Q: What does r²SCAN give for PdRaSi [Pnma]?
A: The theoretical density is 6.97 g/cm^3, the energy above the lowest-energy combination of other phases is 63 meV/atom, the cohesive energy of the solid is 4.04 eV per atom and the density of states at the Fermi level is 0.44 per eV per atom.